## interstitial C near the interface of nitrided SiO2 on 4H-SiC(11-20), 7.3 Å into the 4H-SiC from interface 2, bonded to 1 C + 2 Si at charge +2, bonded to 1 C + 3 Si at charge -2
TASK results
remark: one site in one model; the same calculation in HSE06 missed its lab check
effective electron correlation energy, U_eff, of the defect in charge state +1: 0.49 eV
effective electron correlation energy, U_eff, of the defect in charge state 0: 0.99 eV
effective electron correlation energy, U_eff, of the defect in charge state -1: 0.26 eV